Formula & Symmetry & Functional & Remark & Formation energy per atom [eV/atom] \\
\hline
Hf$_{6}$FeCo$_{2}$N$_{6}$ & Fmmm & MS1 & doubtful: it includes the strain energy of another functional's geometry & -1.48 \\
Ca$_{2}$Ti$_{2}$SO$_{5}$ & Fmm2 & MACE-MPA-0 (machine-learned potential) & - & -3.00 \\
PtSnSe & Pca2$_{1}$ & DFT-PBEsol & - & -0.61 \\
Cs$_{2}$BaThS$_{4}$ & P2/m & optB86b-vdW & doubtful: it includes the strain energy of another functional's geometry & -1.96 \\
Mn$_{3}$Fe$_{4}$ & Fmm2 & DFT-PBEsol & - & 0.06 \\
Pt$_{2}$PdCu$_{3}$ & P4/mmm & MACE-MPA-0 (machine-learned potential) & - & -0.13 \\
SrZn$_{2}$In & R3m & DFT-PBEsol & - & -0.24 \\
Ba$_{2}$HgP$_{2}$ & Cmc2$_{1}$ & DFT-HSE06 & - & -0.94 \\